{"formula": "BeCdSeTe", "sg": "Pmm2", "case": "+0.5% (100) biaxial strain", "xc": "r²SCAN", "remark": "without LO-TO splitting", "top zone-centre optical mode [cm^-1]": 456}